D019 WIr3, sodium-on-iridium substitution, 1 in 18 by r2SCAN -> unit-cell edge length a 5.519 Å, lattice parameter c 4.407 Å, average bond length at the dopant site (12 nearest neighbors) 2.762 Å, atomic volume change ΔΩ/Ω_0 0.560 %
θ-TaN (P-6m2), Y substituting for Ta, 1 in 18 by r2SCAN -> unit-cell edge length a 2.956 Å, lattice parameter c 2.891 Å, average bond length at the dopant site (6 nearest neighbors) 2.329 Å, atomic volume change ΔΩ/Ω_0 1.551 %
Mn4RuCo3 (Pmmm), silver-on-ruthenium substitution, 1 in 4 by PBEsol -> unit-cell edge length a 2.859 Å, lattice constant b 4.063 Å, lattice parameter c 8.085 Å, average bond length at the dopant site (14 nearest neighbors) 2.693 Å, atomic volume change ΔΩ/Ω_0 1.447 %
AgBi2Se3Cl (P21/m), iodine-on-chlorine substitution, 1 in 4 by r2SCAN -> unit-cell edge length a 8.214 Å, lattice constant b 4.148 Å, lattice parameter c 11.30 Å, average bond length at the dopant site (2 nearest neighbors) 3.234 Å, atomic volume change ΔΩ/Ω_0 2.785 %
orthorhombic BeSiN2, niobium-on-silicon substitution, 1 in 8 by HSE06 -> unit-cell edge length a 5.067 Å, lattice constant b 5.784 Å, lattice parameter c 4.672 Å, average bond length at the dopant site (4 nearest neighbors) 1.981 Å, atomic volume change ΔΩ/Ω_0 3.369 %
Mn2PtPd (Pmmm) by PBEsol (remark: not the ground state) -> unit-cell edge length a 2.899 Å, lattice constant b 3.426 Å, lattice parameter c 5.807 Å, ρ_calc 11.84 g/cm^3, mean nearest-neighbour (NN) spacing 2.672 Å, shortest interatomic distance 2.671 Å
Sr2LuBiO6 (P21/c), Hf substituting for Lu, 1 in 4 by r2SCAN -> unit-cell edge length a 5.861 Å, lattice constant b 5.954 Å, lattice parameter c 10.18 Å, average bond length at the dopant site (6 nearest neighbors) 2.093 Å, atomic volume change ΔΩ/Ω_0 0.204 %
Pt3CuAl8 (C2/m), lead-on-platinum substitution (site 2 of 2), 1 in 9 by PBEsol -> unit-cell edge length a 7.226 Å, lattice constant b 4.175 Å, lattice parameter c 13.90 Å, average bond length at the dopant site (8 nearest neighbors) 2.817 Å, atomic volume change ΔΩ/Ω_0 2.612 %
CdZn5O6 (Cm) by r2SCAN -> unit-cell edge length a 17.10 Å, lattice constant b 3.262 Å, lattice parameter c 5.686 Å
CdHgZn2Te4 (R3m), Ag substituting for Zn (site 2 of 2), 1 in 8 by r2SCAN -> unit-cell edge length a 4.473 Å, lattice parameter c 44.32 Å, average bond length at the dopant site (4 nearest neighbors) 2.756 Å, atomic volume change ΔΩ/Ω_0 0.285 %
Hf2GeSb (R3m), Bi substituting for Sb, 1 in 13 by r2SCAN -> unit-cell edge length a 3.907 Å, lattice parameter c 20.08 Å, average bond length at the dopant site (6 nearest neighbors) 2.979 Å, atomic volume change ΔΩ/Ω_0 0.258 %
HgGaAlTe4 (I-4), In substituting for Hg, 1 in 5 by r2SCAN -> unit-cell edge length a 6.265 Å, lattice parameter c 11.87 Å, average bond length at the dopant site (4 nearest neighbors) 2.932 Å, atomic volume change ΔΩ/Ω_0 1.147 %